First-principles data

compound	space group	method	calculated E_gap [eV]
Sn2Ge3S2Te3	Cm, No. 8	PBE0@PBE	1.32